Calculated properties

1. a-InGaZnO4 with OH coverage of 6.9 nm⁻², O atom (bonded to H and C; donating an H bond to O) of intact adsorbed hexafluoroacetylacetone (enol), 0.86 nm⁻² coverage: HSE06 ΔSCF on r2SCAN+rVV10 geometries (remark: not checked against measurements; one small patch, and a learned potential made the glass; the surface is metastable, as it has a lower form; at best metastable, as a reacted form is lower; a bond of the surface opens) core-level O 1s binding-energy shift (relative to O bonded to H and C in gaseous Hhfac) -2.48 eV